crystal  space group  case  method  remark  result
ordered CaSe₀.₈Te₀.₂  I4/m  -  r²SCAN+D3(BJ)-ATM  doubtful  m_e* 0.39 m0
Ca₃SrNb₂O₉  P-3m1  -  MACE-MPA-0 (machine-learned potential)  -  V/N 15.8 Å^3/atom
TiPtSSe₃  Pm  -  rVV10  -  V/N 21.6 Å^3/atom
CeZrPd₂Sb₂  C2/m  -  DFT-PBEsol  -  V/N 21.1 Å^3/atom
InGaSSe₂  Cc  -  DFT (r2SCAN)  -  m_e* 0.19 m0
Mo3V  Cmcm  -  DFT-PBEsol  -  lowest optical phonon frequency at Γ (imaginary shown as negative) 151.6 cm^-1; EPC constant λ 0.263; electron mean free path at room temperature 16.11 nm
In₂Al₄P₃Sb₃  P3m1  -  DFT-PBEsol  -  formation energy -0.20 eV atom⁻¹
Mo₂NbRu₂Cu  P4mm  -  PET-OMat-S (machine-learned potential)  -  C44 117.0 GPa; Poisson's ratio (Voigt–Reuss–Hill average) 0.335; polycrystalline longitudinal sound velocity 5.545 km s⁻¹; polycrystalline transverse sound velocity 2.765 km s⁻¹; Debye characteristic temperature from elastic data 375.0 K
Sc₂TiB₆  P6/mmm  -  DFT (LDA)  -  formation energy -0.98 eV atom⁻¹
Ti8Mo2CoNi  I4/mmm  -  r²SCAN+rVV10  -  V/N 15.1 Å^3/atom
rutile-type IrO₂  -  ε_[001] = -1.5%, uniaxial  HSEsol+SOC  -  average DOS within approximately ±0.2 eV of the Fermi level 0.235 states/eV per atom
BaZnGe  P63/mmc  on the lattice of CaZnGe  HISS  without LO-TO splitting  highest optical phonon frequency at Γ 256 cm^-1